Calculated properties

compound, space group, case, method, remark, result
cubic WMo3, Fm-3m, "iron atom occupying a molybdenum lattice site (next to 4 Mo and 4 W), 16.7% Fe substitution", optPBE-vdW, "doubtful: the moment doesn't fit the electron count, so bands are partly filled on this k-mesh", net spin moment of the cell 1.808 μB; largest spin moment on one atom 1.935 μB
monoclinic CrGaSe3, Cc, "lead atom occupying a chromium lattice site, 1 in every 6 substituted", r2SCAN+rVV10, -, net spin moment of the cell 14 μB; largest spin moment on one atom 3.065 μB
HfSiO4, I41/amd, "Fe substituting for Si, 1 in 8", r²SCAN, -, net spin moment of the cell 4 μB; largest spin moment on one atom 3.055 μB
tetragonal Ga2Te5, I4/m, "molybdenum atom occupying a tellurium lattice site (4-fold site), 1 in every 20 substituted", r²SCAN, -, net spin moment of the cell 4 μB; largest spin moment on one atom 3.282 μB
BaO2, Cmce, "neutral Ba vacancy (site 2 of 2), 24-atom cell", AM05, -, net spin moment of the cell 1.999 μB; largest spin moment on one atom 0.210 μB
orthorhombic Ti2BrI5, Amm2, "sulfur atom occupying an iodine lattice site (site 2 of 3), 1 in every 20 substituted", r2SCAN+D3(BJ), "doubtful: the cells may differ in a second way, such as a distortion that only some of them made, so their differences needn't come from the stated change", net spin moment of the cell 1.001 μB; largest spin moment on one atom 0.763 μB
PbZnTe2, -, "neutral Zn vacancy in a sheet, 36-atom cell", r2SCAN+rVV10, doubtful, net spin moment of the cell 0.000 μB
monoclinic Ga5Al3As4Sb4, Cm, "tin atom occupying an antimony lattice site (site 1 of 4), 1 in every 8 substituted", r²SCAN, "doubtful: the moment doesn't fit the electron count, so bands are partly filled on this k-mesh", net spin moment of the cell 0.556 μB; largest spin moment on one atom 0.080 μB
trigonal SrSbAsO6, P312, "neutral fluorine at an interstitial site, 27 atoms per supercell", GGA-PBEsol, -, net spin moment of the cell 1 μB; largest spin moment on one atom 0.398 μB
trigonal Rb2KRhCl6, P-3m1, "sulfur atom occupying a chlorine lattice site, 1 in every 18 substituted", r2SCAN+rVV10, -, net spin moment of the cell 1 μB; largest spin moment on one atom 0.461 μB
Al8PAs5Sb2, Cm, "neutral Al vacancy (site 5 of 8), 32-atom cell", AM05, doubtful, net spin moment of the cell 0.422 μB; largest spin moment on one atom 0.045 μB
cubic Cs3CoH6, Fm-3m, "neutral hydrogen-site vacancy, 30 atoms per supercell", PBEsol+SOC, -, "net spin moment of the cell 0.999 μB; largest spin moment on one atom 0.666 μB; largest orbital moment on one atom, in size 0.011 μB"
rhombohedral Mn3WO6, R-3, "neutral manganese-on-tungsten antisite defect (site 1 of 2), 40 atoms per supercell", GGA-PBEsol, not the ground state, net spin moment of the cell 61 μB; largest spin moment on one atom 4.021 μB
α-CuInSe2, -, "iron atom occupying a copper lattice site, 12.5% Fe substitution", r2SCAN+rVV10, -, net spin moment of the cell 3.074 μB; largest spin moment on one atom 2.905 μB
rhombohedral Sc2In2GaN5, R-3m, "neutral scandium-site vacancy, 30 atoms per supercell", r²SCAN, "doubtful: the moment doesn't fit the electron count, so bands are partly filled on this k-mesh", net spin moment of the cell 2.393 μB; largest spin moment on one atom 0.344 μB
tetragonal Cd7Se5Te2, I-4m2, "neutral cadmium-on-tellurium antisite defect, 28 atoms per supercell", HISS, doubtful, net spin moment of the cell 0.000 μB
wurtzite-derived Mg2PN3, -, "selenium atom occupying a nitrogen lattice site (next to 2 P), 1 in every 18 substituted", WC, -, net spin moment of the cell 1 μB; largest spin moment on one atom 0.225 μB
CaAlTaO5, C2/c, "Ge substituting for Al, 1 in 4", SCAN+rVV10, -, net spin moment of the cell 0.999 μB; largest spin moment on one atom 0.200 μB
trigonal Ba2H3Br, P-3m1, "sulfur atom occupying a bromine lattice site, 1 in every 9 substituted", r2SCAN+D4, "doubtful: the k-mesh, or the interpolation on it, may be too coarse", net spin moment of the cell 0.490 μB; largest spin moment on one atom 0.052 μB
monoclinic NaH3N2C2O3, P21/m, "arsenic atom occupying an oxygen lattice site (site 1 of 3), 1 in every 12 substituted", LDA, -, net spin moment of the cell 1 μB; largest spin moment on one atom 0.331 μB
MgZnSe2, Cm, "Ni substituting for Zn (site 1 of 2), under +0.8% of biaxial strain in the (10-10) plane ({211} on the underlying cubic axes), 1 in 8", LDA, "doubtful: the moment doesn't fit the electron count, so bands are partly filled on this k-mesh", net spin moment of the cell 1.764 μB; largest spin moment on one atom 1.028 μB
ramsdellite TiO2, -, "arsenic atom occupying an oxygen lattice site (site 1 of 2), 1 in every 16 substituted", PBEsol+SOC, "doubtful: the moment doesn't fit the electron count, so bands are partly filled on this k-mesh", "net spin moment of the cell 0.763 μB; largest spin moment on one atom 0.238 μB; largest orbital moment on one atom, in size 0.007 μB"
As2Te3, -, "Cl substituting for Te (3-fold site) in a sheet, 8.33% Cl", GGA-PBEsol, "doubtful: the moment doesn't fit the electron count, so bands are partly filled on this k-mesh", net spin moment of the cell 0.543 μB; largest spin moment on one atom 0.040 μB
rhombohedral In5Ga2PSb6, R3m, "tin atom occupying an indium lattice site (site 4 of 5), 20% Sn substitution", B3LYP, doubtful, net spin moment of the cell 0.375 μB; largest spin moment on one atom 0.111 μB